We ran DFT (PBE) on HfPtSi in Pnma and found that its bulk modulus is 191 GPa.